DFT results

- Ga$_{2}$O$_{3}$ (C2/m), β-gallia-type structure, axes b < c < a, β = 104°, in hydrostatic tension: PBEsol (remark: past the peak, where the crystal may have given way; past the first instability in r2SCAN) hydrostatic stress σ$_{h}$ (tension positive) at 5% average linear strain 5.06 GPa
- Ru (P63/mmc), in hydrostatic tension: r2SCAN (remark: past the first instability in r2SCAN) hydrostatic stress σ$_{h}$ (tension positive) at 10% average linear strain 47.4 GPa, hydrostatic stress σ$_{h}$ (tension positive) at 12% average linear strain 49.1 GPa, hydrostatic stress σ$_{h}$ (tension positive) at 14% average linear strain 49.4 GPa, hydrostatic stress σ$_{h}$ (tension positive) at 16% average linear strain 48.7 GPa, hydrostatic stress σ$_{h}$ (tension positive) at 18% average linear strain 47.4 GPa